Simulation summary

| Formula | Symmetry | Functional | Remark | Result |
|---|---|---|---|---|
| monoclinic Lu₂VMnC₃ | #8 | DFT (PBEsol) | the magnetic order is undecided | largest atom-resolved magnetic moment 0.45 μ_B; spontaneous magnetization 0.00 T; abs(P(E_F)) 0.00 %; energy advantage of parallel spin alignment over the best alternative arrangement -3 meV per magnetic atom |
| orthorhombic BaTi₂O₄ | #51 | r²SCAN+U | - | largest atom-resolved magnetic moment 0.65 μ_B; spontaneous magnetization 0.00 T; energy advantage of parallel spin alignment over the best alternative arrangement -33.2 meV per magnetic atom |